First-principles data

- R-niobium(V) oxide (space group C2/m): r2SCAN meta-GGA κph,a (300 K, r2SCAN BTE) 7.01 W/(m·K), κph(300 K) parallel to b from the Peierls–Boltzmann equation at the r²SCAN level 10.66 W/(m·K), lattice thermal conductivity along the c axis at 300 K (BTE, r2SCAN) 10.44 W/(m·K), Λ at κ_cum/κL = 0.5 (r2SCAN phonon BTE, 300 K) 22.5 nm, isotropic average of the lattice thermal conductivity tensor at 300 K without isotopic disorder (phonon Boltzmann equation, r2SCAN meta-GGA) 9.38 W/(m·K), four-phonon (4ph) share of scattering among the phonons responsible for heat transport at 300 K from the Peierls–Boltzmann equation in r2SCAN 9.0 % [experimental value: Nb2O5 (amorphous): thermal conductivity = 1.1 W/(m K) (film, 298 K, after heating to 500 C, picosecond thermoreflectance), thermal conductivity = 1 W/(m K) (film, 298 K, before heating, picosecond thermoreflectance)]
- RhSbAs (space group P2₁/c): r²SCAN+rVV10 E_f -0.57 eV/atom